{"formula": "P42/nmc polymorph of HfO2 with an overall cation-site Sr occupancy of 6.25%, a compensating O-site vacancy fraction of 3.12% and the dopants ordered to fill contiguous cation planes one at a time, perpendicular to the polar polymorph's c axis", "case": "relaxed lattice, Hf30Sr2O62 simulation cell", "xc": "r²SCAN+rVV10", "remark": "the tetragonal cell is distorted, and is tetragonal only on average", "Born effective charge Z* of Sr (average) [e]": 2.60, "Born effective charge Z* of Hf (average) [e]": 5.20, "Born effective charge Z* of O (average) [e]": -2.60}
{"formula": "Sr-doped monoclinic ZrO2 (P21/c) with Sr on 6.25% of cation sites and charge-compensating vacancies on 3.12% of O sites", "case": "coherent with the (111) plane of the polar phase at +2% biaxial strain, in its own most stable orientation, one SQS supercell (Zr30Sr2O62)", "xc": "r²SCAN+rVV10", "Born effective charge Z* of Sr (average) [e]": 2.65, "Born effective charge Z* of Zr (average) [e]": 5.26, "Born effective charge Z* of O (average) [e]": -2.63}